DFT results

Q: What does HSE06 give for CoIn2TiO6 [R3] (+0.75% biaxial strain in the (0001) plane)?
A: The magnetic moment per atom is 0.30 Bohr magnetons per atom.

Q: What does r2SCAN give for LaCoPb [P4/nmm] (remark: doubtful)?
A: The ΔEf is -0.37 eV/atom.

Q: What does LDA give for CsCrSO₆ [P312] (spins parallel)?
A: The magnetic moment per atom is 0.11 Bohr magnetons per atom.

Task: estimate the CAM-B3LYP result for arsenopyrite-type rhodium diantimonide (-1.2% uniaxial strain along [100]).
Answer: calculated band gap 2.48 eV

Task: estimate the HSE06+BSE result for MgY₂HfO₆ [R3].
Answer: electron–hole binding energy of the lowest direct excitonic state 0.712 eV, E_opt (first bright exciton) 5.873 eV, photon energy at which the absorption coefficient reaches 10 μm⁻¹ 5.777 eV, power reflection coefficient at 589 nm 12.07 % and refractive index n (λ = 589 nm) 2.064

Q: What does HSE06 give for Zr₈Ru₃Pd [P4/mmm]?
A: The ΔEf is -0.54 eV/atom.

Q: What does PBEsol give for YCd3 [Cmcm] (at 2 GPa)?
A: The DOS near EF (about ±0.2 eV) is 0.572 states/eV per atom.

Q: What does GAM give for Y₄CoRhPd [P2/m]?
A: The DOS near EF (about ±0.4 eV) is 0.752 states/eV per atom.

Q: What does PBEsol give for NaCuS [Cmcm]?
A: The density ρ is 3.735 g/cc, the mean distance to the closest neighbouring atom is 2.496 angstrom, the unit cell dimension a is 3.872 angstrom, the cell parameter along the b axis is 6.705 angstrom, the c is 8.123 angstrom and the average Na-site bond length (2 nearest neighbors) is 3.018 angstrom.

Q: What does PET-OMat-S (machine-learned potential) give for In₈P₂As₄BiSb [I4̄2m] (remark: without LO-TO splitting)?
A: The maximum zone-center phonon frequency (no LO-TO splitting) is 276 cm-1.

Q: What does r2SCAN50 give for Pb₄S₂SeTe [R3m]?
A: The calculated band gap is 2.65 eV.

Q: What does r2SCAN+rVV10 give for Tl2MnFCl3 [Immm] (remark: not the ground state)?
A: The direction-averaged hole mass mh (harmonic mean) is 0.924 m0 and the maximum local spin moment is 4.336 Bohr magnetons.

Q: What does HSE06 give for Ca₂OPo [P4/nmm]?
A: The calculated minimum direct band gap is 2.614 eV.

Q: What does SOGGA give for HfPd₃Si₄ [Pm]?
A: The calculated band gap is 0.00 eV.

Q: What does PBEsol give for YBr3 [P63/m] (on the lattice of CeBr3) (remark: doubtful)?
A: The direction-averaged hole mass mh (harmonic mean) is 1.869 m0.

Task: estimate the SCAN result for MgIr2Ga2 [P4/mbm].
Answer: DOS near EF (about ±0.2 eV) 0.237 states/eV per atom

Q: What does DD-r2SCANH give for montroydite (HgO) [Pnma] (-0.8% uniaxial strain along [010])?
A: The photon energy at which the absorption coefficient reaches 10 μm⁻¹ is 3.656 eV, the power reflection coefficient at 589 nm is 17.15 %, the refractive index n (λ = 589 nm) is 2.414, the absorption index k at 589 nm is 0.000, the refractive index n (λ = 193 nm) is 2.246 and the absorption index k at 193 nm is 1.320.
In experiments on unstrained HgO (yellow, Pnma), the refractive index is 2.37.

Task: estimate the PET-OMat-S (machine-learned potential) result for LaPdCuGa [R3m].
Answer: bulk modulus B 74 GPa

Task: estimate the DD-PBE0 result for CsInCdCl₆ [P312] (on the lattice of CsGaCdCl6).
Answer: calculated band gap 6.79 eV

Task: estimate the HSE03 result for Y₄CNS₂ [P2/m] (+1.6% biaxial strain in the (001) plane).
Answer: calculated band gap 0.00 eV

Q: What does HSE06 give for Cu₃VSe₂Te₂ [R3m]?
A: The cell volume per atom is 24.6 Å^3/atom.

Task: estimate the PBE0 result for HgS [R3m] (on the lattice of CdS).
Answer: calculated minimum direct band gap 1.023 eV
In experiments on unstrained HgS (red HgS, P3121), the band gap is 2.1 eV.

Q: What does mBEEF give for CaCrF₆ [R3̄m]?
A: The DOS near EF (about ±0.2 eV) is 0.578 states/eV per atom, the spin polarization near EF is 100 % and the maximum local spin moment is 2.077 Bohr magnetons.

Task: estimate the TPSS result for MgLaNi₂Ga₂ [P3̄m1] (+2.4% biaxial strain in the (0001) plane).
Answer: DOS near EF (about ±0.2 eV) 0.639 states/eV per atom

Task: estimate the HSE06 result for rock-salt mercury selenide (started as rocksalt).
Answer: DOS near EF (about ±0.2 eV) 0.432 states/eV per atom and average Fermi velocity 6.148 10⁵ m/s

Task: estimate the M06-SX result for sodium carbonate [P6₃/mmc] (-0.5% biaxial strain in the (0001) plane).
Answer: calculated minimum direct band gap 5.293 eV

Task: estimate the MS-PBEl result for Au₅Ag₄Sb [P3m1] (remark: doubtful: it includes the strain energy of another functional's geometry).
Answer: ΔEf 0.09 eV/atom

Task: estimate the HISS result for alpha-molybdenum diboride (+1% uniaxial strain along [1-100]).
Answer: DOS near EF (about ±0.2 eV) 0.388 states/eV per atom, average Fermi velocity 8.048 10⁵ m/s, energy difference ΔE with respect to the unstrained lattice 0.871 meV/atom and σ_uniaxial (tensile > 0) 3.591 GPa

Q: What does WC give for PtPdNi₂SiGe₃ [Pm]?
A: The DOS near EF (about ±0.2 eV) is 0.334 states/eV per atom.

Q: What does DD-PBE0 give for sulfur dioxide [Aea2] (at 0.5 GPa)?
A: The calculated band gap is 6.79 eV.

Task: estimate the HSE06 result for Mg₂TiVIr₂Zn₂ [P4̄m2].
Answer: calculated band gap 0.00 eV

Task: estimate the HSE06 result for Pb₄CdS₂Se₃ [R3̄m].
Answer: cell volume per atom 26.9 Å^3/atom